| compound | symmetry | system | functional | remark | result |
|---|---|---|---|---|---|
| CuSbPCl | #156 | freestanding sheet, thickness of 2 layers | PBE+D3(BJ) | - | average nearest-neighbour interatomic distance 2.508 Å; thickness excluding van der Waals radii 11.22 Å; mean layer spacing 7.137 Å |
| Fe5Co | #65 | (010) face, 6.0 Å thick layer | DFT-PBEsol | - | average nearest-neighbour interatomic distance 2.413 Å; extent of the slab's atomic coordinates along the surface normal 3.961 Å; minimum nearest-neighbour distance 2.405 Å |
| anatase HfO2 | I41/amd | (110) surface, 7.0 Å film | DFT-PBEsol | - | average nearest-neighbour interatomic distance 1.976 Å; extent of the slab's atomic coordinates along the surface normal 5.821 Å; minimum nearest-neighbour distance 1.919 Å |
| ordered TiGe0.5Si1.5 | #5 | (100) face, 4.2 Å thick layer | DFT-PBEsol | - | average nearest-neighbour interatomic distance 2.468 Å; extent of the slab's atomic coordinates along the surface normal 2.459 Å; minimum nearest-neighbour distance 2.411 Å |
| ordered Hf0.4Zr0.2Ti0.4N | #44 | (010) face, 6.6 Å thick layer | DFT-PBEsol | - | average nearest-neighbour interatomic distance 2.127 Å; extent of the slab's atomic coordinates along the surface normal 4.617 Å; minimum nearest-neighbour distance 1.998 Å |
| inverse Heusler Mn2CoSi | - | (110) face, 7.9 Å thick layer | DFT-PBE | doubtful | average nearest-neighbour interatomic distance 2.374 Å; extent of the slab's atomic coordinates along the surface normal 6.301 Å; minimum nearest-neighbour distance 2.329 Å |
| In3NP2 | #156 | (11-20) face, 3.9 Å thick layer | DFT-r2SCAN | - | average nearest-neighbour interatomic distance 2.277 Å; extent of the slab's atomic coordinates along the surface normal 2.873 Å; minimum nearest-neighbour distance 2.062 Å |
| NbVO5 | #8 | (010) face, 7.5 Å thick layer | DFT-PBE | - | average nearest-neighbour interatomic distance 1.735 Å; extent of the slab's atomic coordinates along the surface normal 6.308 Å; minimum nearest-neighbour distance 1.606 Å |
| ordered Sc0.5In0.5N | #166 | (11-20) face, 8.2 Å thick layer | DFT-r2SCAN | - | average nearest-neighbour interatomic distance 2.174 Å; extent of the slab's atomic coordinates along the surface normal 6.455 Å; minimum nearest-neighbour distance 2.078 Å |
| CoPtGeSi | P21 | (100) surface, 14.3 Å film | DFT-PBEsol | - | average nearest-neighbour interatomic distance 2.354 Å; extent of the slab's atomic coordinates along the surface normal 12.68 Å; minimum nearest-neighbour distance 2.286 Å |
| orthorhombic NiGe | Pnma | (001) surface, 11.5 Å film | DFT-PBEsol | - | average nearest-neighbour interatomic distance 2.329 Å; extent of the slab's atomic coordinates along the surface normal 10.26 Å; minimum nearest-neighbour distance 2.315 Å |
| Co2Al5 | C2/m | (001) surface, 17.8 Å film | DFT (LDA) | - | average nearest-neighbour interatomic distance 2.420 Å; extent of the slab's atomic coordinates along the surface normal 17.36 Å; minimum nearest-neighbour distance 2.381 Å |
| KNi2Se2 | #139 | (100) face, 7.8 Å thick layer | DFT-PBEsol | - | average nearest-neighbour interatomic distance 2.496 Å; extent of the slab's atomic coordinates along the surface normal 6.261 Å; minimum nearest-neighbour distance 2.234 Å |
| ordered Hf0.5Ti0.5GeSi | #5 | (100) face, 4.3 Å thick layer | DFT-PBEsol | - | average nearest-neighbour interatomic distance 2.536 Å; extent of the slab's atomic coordinates along the surface normal 2.900 Å; minimum nearest-neighbour distance 2.497 Å |
| VTaC2 | #123 | (110) face, 6.5 Å thick layer | DFT-PBEsol | - | average nearest-neighbour interatomic distance 2.082 Å; extent of the slab's atomic coordinates along the surface normal 4.461 Å; minimum nearest-neighbour distance 1.965 Å |
| NbMo | I41/amd | (110) surface, 4.5 Å film | DFT (LDA) | - | average nearest-neighbour interatomic distance 2.529 Å; extent of the slab's atomic coordinates along the surface normal 2.184 Å; minimum nearest-neighbour distance 2.488 Å |
| WGeSi | - | (010)-oriented slab, approximately 8 Å in thickness, {001}-oriented in the parent tetragonal frame, palladium in place of the outermost germanium | DFT-PBE | - | average nearest-neighbour interatomic distance 2.616 Å; thickness excluding van der Waals radii 7.193 Å; nearest-neighbor distance between a substituted site and the rest of the film 2.802 Å |
| rhombohedral BiI3 | R-3 | sheet, 2 layers | PBE+D3(BJ) | - | average nearest-neighbour interatomic distance 3.093 Å; thickness excluding van der Waals radii 10.55 Å; mean layer spacing 6.916 Å |
| LiCdO2 | #166 | (11-20) face, 6.4 Å thick layer | DFT-PBEsol | - | average nearest-neighbour interatomic distance 2.001 Å; extent of the slab's atomic coordinates along the surface normal 4.837 Å; minimum nearest-neighbour distance 1.900 Å |
| TaRu | #166 | (11-20) face, 7.3 Å thick layer | DFT-PBEsol | - | average nearest-neighbour interatomic distance 2.633 Å; extent of the slab's atomic coordinates along the surface normal 5.739 Å; minimum nearest-neighbour distance 2.559 Å |
| In3Ga2P3As2 | Cm | (010) surface, 8.3 Å film | DFT-PBE | - | average nearest-neighbour interatomic distance 2.453 Å; extent of the slab's atomic coordinates along the surface normal 7.018 Å; minimum nearest-neighbour distance 2.354 Å |
| rock-salt NbC | #225 | (001) face, 6.7 Å thick layer | DFT-PBEsol | - | average nearest-neighbour interatomic distance 2.153 Å; extent of the slab's atomic coordinates along the surface normal 4.578 Å; minimum nearest-neighbour distance 2.076 Å |
| InPb | #166 | (11-20) face, 3.5 Å thick layer | DFT-PBE | - | average nearest-neighbour interatomic distance 3.237 Å; extent of the slab's atomic coordinates along the surface normal 1.407 Å; minimum nearest-neighbour distance 3.224 Å |
| MoPb2 | P6222 | (0001) surface, 10.1 Å film | DFT-PBEsol | - | average nearest-neighbour interatomic distance 2.707 Å; extent of the slab's atomic coordinates along the surface normal 8.460 Å; minimum nearest-neighbour distance 2.257 Å |